First-principles data

| compound | symmetry | case | method | result |
|---|---|---|---|---|
| KMnTe2 | I-4m2 | - | r2SCAN meta-GGA | incompressibility 24 GPa |
| α-NaFeO2-type SrHfN2 | - | - | HSE06 hybrid DFT | theoretical minimum direct band gap 1.83 eV; theoretical band gap in the presence of spin-orbit coupling 1.12 eV |
| Hf21C15Bi12O | P31m | non-spin-polarized | r2SCAN meta-GGA | cell volume per atom 18 Å3/atom |
| Mn3Pd2Ge4 | Pm | - | r2SCAN meta-GGA | cell volume per atom 16 Å3/atom |